DFT results

compound  symmetry  case  theory  remark  result
KScIn₂Br₆  R3  at 6 gigapascals  HSE06  -  calculated minimum vertical band gap 3.111 eV
Al5N3PAs  Imm2  -  PBEsol  -  density of states within about 0.2 eV of the Fermi energy 0.051 states/eV per atom
MnPtNi₂N  P4/mmm  FM configuration  HSE06  -  calculated band gap E_g 0.00 eV
ordered AgCd₀.₅Zn₁.₅GaS₄  P1  -  revTPSS  -  calculated band gap E_g 1.60 eV
Ta₂MoO₈  Cmm2  at 5 gigapascals  r²SCAN  doubtful  conduction-band effective mass 0.61 m_e
Cd₄SnSTe₂Se₂  C2/m  same cell size and shape as Pb₄SnSTe₂Se₂  HSE06  -  calculated minimum vertical band gap 1.475 eV
HRhS₂  Pmn2₁  biaxially strained by +1.6% in the (010) plane, cell otherwise fixed  rev-vdW-DF2  -  calculated band gap E_g 0.34 eV
Zr3Pt2NiGe3  P3m1  -  PBEsol  -  Debye temperature Θ_D from the average sound velocity 340.7 K
Rh  Cmcm  -  RPA@PBEsol  doubtful: it includes the strain energy of another functional's geometry  energy relative to fcc 127.6 meV atom⁻¹
LaTaN₂O  Fmmm  biaxially strained by +1.5% in the (100) plane, cell otherwise fixed  HSE06  -  average nearest-neighbor distance 2.157 Å; shortest O nearest-neighbour distance 2.031 Å; longest O–neighbour distance in the first coordination sphere 2.031 Å
In₃Ga₄BSb₈  P3m1  uniaxial strain ε = -2.4% along [112̄0]  r²SCAN  -  calculated band gap E_g 0.00 eV
C₆N₆Se₃  P2₁/m  -  vdW-DF3-opt1  -  calculated band gap E_g 0.52 eV